First-principles data

When the reaction Ge-Se + HF → Ge-F + H-Se of one molecule with one Ge-Se bond in GeSe with an amorphous structure (at one 2.55 Å bond picked for a low transition state, with the attacked Ge bonded to 2 Se, and the leaving Se to 2 Ge at an angle of 107° to the bond) is calculated with PBE0-D3(BJ) on r2SCAN+rVV10 geometries (remark: a learned potential made the glass; the attacked bond doesn't fully break), the computed Eg (Γ point, TS) is 1.91 eV and the computed band gap Eg of the simulation cell (Γ point, product) is 1.89 eV.
When the reaction Zr-O + HBr → Zr-Br + H-O of one molecule with one Zr-O bond in ZrO2 with an amorphous structure (at one 2.18 Å bond picked as typical, with the attacked Zr bonded to 7 O, and the leaving O to 3 Zr at angles of 102° and 103° to the bond) is calculated with PBE0-D3(BJ) on r2SCAN+rVV10 geometries (remark: a learned potential made the glass), the computed Eg (Γ point, unreacted cell without the molecule) is 5.95 eV and the computed Γ-point electronic gap of the cell in the initial state (molecule in place, not yet reacted) is 5.77 eV.
When the reaction Hf-N + H2 → Hf-H + H-N of one molecule with one Hf-N bond in amorphous Hf2Si2O5N2 (at one 2.41 Å bond picked as typical, with the attacked Hf bonded to 5 O and 3 N, and the leaving N to 2 Si and 2 Hf at angles of 90°, 97° and 129° to the bond) is calculated with PBE0-D3(BJ) on r2SCAN+rVV10 geometries (remark: a learned potential made the glass; the attacked bond doesn't fully break; the product is barely a minimum), the computed Eg (Γ point, TS) is 5.01 eV.
We ran PBE0-D3(BJ) on r2SCAN+rVV10 geometries on the reaction Y-O + HCl → Y-Cl + H-O of one molecule with one Y-O bond in Y2O3 with an amorphous structure (at one 2.16 Å bond picked as typical, with the attacked Y bonded to 5 O, and the leaving O to 4 Y at angles of 103°, 116° and 137° to the bond) (remark: a learned potential made the glass) and found that its computed Eg (Γ point, unreacted cell without the molecule) is 6.05 eV.